Calculated properties

[HISS] a-La₂O₃/a-SiO₂ interface with a nearby oxygen vacancy, 6.0 Å into the amorphous SiO2 from interface 1 (remark: one site in one model; shallow levels aren't counted): stable charge state at the VBM of amorphous La₂O₃ = 2 e, charge state of lowest formation energy at the conduction band minimum of amorphous La₂O₃ = 0.00 e